DFT results

With PET-OMAD-S (machine-learned potential), we obtain for Zr₆AlN (space group R-3, #148) (remark: without LO-TO splitting) a highest phonon wavenumber at q = 0 (without LO–TO splitting) of 524 cm-1. With DFT-PBEsol, we obtain for Co₅Ga₆ (space group Immm, #71) (remark: without LO-TO splitting) a highest phonon wavenumber at q = 0 (without LO–TO splitting) of 293 cm-1. Calculations on Cr₄AuGaC₂ (space group P-6m2, #187) with DFT-PBEsol (remark: without LO-TO splitting) yield a highest phonon wavenumber at q = 0 (without LO–TO splitting) of 712 cm-1. With MACE-MPA-0 (machine-learned potential), we obtain for ScRhAs (space group P-62m, #189) (remark: without LO-TO splitting) a highest phonon wavenumber at q = 0 (without LO–TO splitting) of 228 cm-1. With DFT-PBEsol, we obtain for CuZrP₂ (space group P4/nmm, #129) (remark: without LO-TO splitting) a highest phonon wavenumber at q = 0 (without LO–TO splitting) of 360 cm-1. Calculations on WRh (space group P4/mmm, #123) with DFT-PBEsol (remark: without LO-TO splitting) yield a highest phonon wavenumber at q = 0 (without LO–TO splitting) of 188 cm-1. With PET-OMat-S (machine-learned potential), we obtain for MnPt5Ni6 (space group Cmmm) (remark: without LO-TO splitting) a highest phonon wavenumber at q = 0 (without LO–TO splitting) of 242 cm-1. With PET-OMat-S (machine-learned potential), we obtain for MgZn₂S₂Se (space group Imm2, #44) (remark: without LO-TO splitting) a highest phonon wavenumber at q = 0 (without LO–TO splitting) of 354 cm-1. With SevenNet-l3i5 (machine-learned potential), we obtain for IrCoNiAl₃ (space group Amm2, #38) (remark: without LO-TO splitting) a highest phonon wavenumber at q = 0 (without LO–TO splitting) of 380 cm-1. With PET-OMat-S (machine-learned potential), we obtain for Ti₄VFe₅ (space group P4/mmm, #123) (remark: without LO-TO splitting) a highest phonon wavenumber at q = 0 (without LO–TO splitting) of 357 cm-1. Calculations on Mg2LaY2 (space group Cmcm) with DFT-PBEsol (remark: without LO-TO splitting) yield a highest phonon wavenumber at q = 0 (without LO–TO splitting) of 220 cm-1. Calculations on V₅Ru₆Si (space group Cmmm, #65) with MACE-MPA-0 (machine-learned potential) (remark: without LO-TO splitting) yield a highest phonon wavenumber at q = 0 (without LO–TO splitting) of 355 cm-1. Calculations on Ca₃AgIn₂ (space group P4/mmm, #123) with DFT-PBEsol (remark: without LO-TO splitting) yield a highest phonon wavenumber at q = 0 (without LO–TO splitting) of 188 cm-1. With rVV10, we obtain for YHBrI (space group P-3m1, #164) (remark: without LO-TO splitting) a highest phonon wavenumber at q = 0 (without LO–TO splitting) of 979 cm-1. Calculations on WPd₂ (space group Immm, #71) with PET-OMat-S (machine-learned potential) (remark: without LO-TO splitting) yield a highest phonon wavenumber at q = 0 (without LO–TO splitting) of 217 cm-1. Calculations on Sc₄Pd₂AuIn (space group R-3m, #166) with DFT-PBEsol (remark: without LO-TO splitting) yield a highest phonon wavenumber at q = 0 (without LO–TO splitting) of 227 cm-1. With DFT-PBEsol, we obtain for Pd₄Au (space group Immm, #71) (remark: without LO-TO splitting) a highest phonon wavenumber at q = 0 (without LO–TO splitting) of 207 cm-1. Calculations on RuNi8 (space group I4/mmm) with PET-OMat-S (machine-learned potential) (remark: without LO-TO splitting) yield a highest phonon wavenumber at q = 0 (without LO–TO splitting) of 266 cm-1. Calculations on CaAu₄Ag₂ (space group I4/mmm, #139) with PET-OMat-S (machine-learned potential) (remark: without LO-TO splitting) yield a highest phonon wavenumber at q = 0 (without LO–TO splitting) of 200 cm-1. Calculations on Mn₆FeCo₅ (space group Immm, #71) with MEAM (force field) (remark: without LO-TO splitting) yield a highest phonon wavenumber at q = 0 (without LO–TO splitting) of 260 cm-1. With PET-OMAD-S (machine-learned potential), we obtain for BaMg2Au (space group R3m) (remark: without LO-TO splitting) a highest phonon wavenumber at q = 0 (without LO–TO splitting) of 266 cm-1. Calculations on LaPd₂SbP (space group P4/nmm, #129) with PET-OMat-S (machine-learned potential) (remark: without LO-TO splitting) yield a highest phonon wavenumber at q = 0 (without LO–TO splitting) of 287 cm-1. With DFT-PBEsol, we obtain for Y₈ZnAl₂ (space group C2/m, #12) (remark: without LO-TO splitting) a highest phonon wavenumber at q = 0 (without LO–TO splitting) of 242 cm-1. With MACE-MPA-0+D3(BJ) (machine-learned potential), we obtain for Sr₂Zr₃O₈ (space group C2/m, #12) (remark: without LO-TO splitting) a highest phonon wavenumber at q = 0 (without LO–TO splitting) of 602 cm-1. With PET-OMat-S (machine-learned potential), we obtain for Fe₂Zr₂CSi₂ (space group C2/m, #12) (remark: without LO-TO splitting) a highest phonon wavenumber at q = 0 (without LO–TO splitting) of 940 cm-1. Calculations on ordered Sn₀.₈Ge₀.₂Se₂ (space group C2/m, #12) with rVV10 (remark: without LO-TO splitting) yield a highest phonon wavenumber at q = 0 (without LO–TO splitting) of 227 cm-1. Calculations on ZnSiO3 (space group Pnc2) with rigid-ion Morse (force field) (remark: without LO-TO splitting) yield a highest phonon wavenumber at q = 0 (without LO–TO splitting) of 935 cm-1. Calculations on Ag2Cu3Al (space group P2/m) with MACE-MPA-0 (machine-learned potential) (remark: without LO-TO splitting) yield a highest phonon wavenumber at q = 0 (without LO–TO splitting) of 288 cm-1. With PET-OMat-S (machine-learned potential), we obtain for RbMgCrBr₆ (space group P312, #149) (remark: without LO-TO splitting) a highest phonon wavenumber at q = 0 (without LO–TO splitting) of 277 cm-1. Calculations on Co5Al (space group P-62m) with DFT-r2SCAN (remark: doubtful; without LO-TO splitting) yield a highest phonon wavenumber at q = 0 (without LO–TO splitting) of 373 cm-1. With MACE-MPA-0 (machine-learned potential), we obtain for Sr2AlO4 (space group I4/mmm) (remark: without LO-TO splitting) a highest phonon wavenumber at q = 0 (without LO–TO splitting) of 542 cm-1. With DFT-PBEsol, we obtain for SnSi₃C₂Ge₂ (space group Fmm2, #42) (remark: without LO-TO splitting) a highest phonon wavenumber at q = 0 (without LO–TO splitting) of 761 cm-1.